| compound | case | functional | remark | solution energy relative to bixbyite Gd2O3 and monoclinic HfO2 [eV per Gd] | dopant-induced shift in the vacuum-level step ΔE_vac (dopant side minus far side) [eV] |
|---|---|---|---|---|---|
| substrate-free HfO2 film 6 cation layers thick, cut parallel to the (111) plane of the monoclinic P21/c crystal | Gd-doped in the first subsurface cation layer, 2 Gd on Hf sites and 1 oxygen vacancy per 49 Å², unpassivated | r²SCAN+rVV10 | not checked against measurements | 0.148 | -0.83 |